Simulation summary

| Crystal | Space group | Functional | Remark | E_f [eV per atom] |
|---|---|---|---|---|
| Pb4STeSe2 | P21/m | DFT (r2SCAN) | - | -0.62 |
| tetragonal VMn2Al5 | I4/mmm | SevenNet-0 (machine-learned potential) | doubtful: it relaxed to a cell whose proportions differ from the given one's by over 8% | -0.26 |
| Hf2Nb7C6 | P1 | DFT (r2SCAN) | doubtful: it includes the strain energy of another functional's geometry | -0.78 |
| monoclinic ordered Al0.625In0.375Sb0.5As0.5 | Cm | DFT (r2SCAN) | - | -0.19 |
| orthorhombic WCrB | Immm | DFT (r2SCAN) | - | -0.23 |
| orthorhombic Ag2HgSiS4 | Pmn21 | DFT (r2SCAN) | - | -0.43 |
| trigonal CsYMnBr6 | P312 | MACE-MPA-0 (machine-learned potential) | - | -1.72 |
| monoclinic Zr3TaSe7Te | Cm | MACE-MPA-0 (machine-learned potential) | doubtful: it includes the strain energy of another functional's geometry | -1.13 |
| cubic ScZrRu2 | Fm-3m | r2SCAN+rVV10 | doubtful: it includes the strain energy of another functional's geometry | -0.71 |
| orthorhombic Hf3Nb3Pd4Al6 | Amm2 | r2SCAN+SOC | doubtful: it includes the strain energy of another functional's geometry | -0.41 |
| cubic LiMgPtSb | F-43m | PET-OMAD-S (machine-learned potential) | - | -0.61 |
| orthorhombic ordered CrSeCl0.5I0.5 | Pmm2 | rVV10 | - | -0.71 |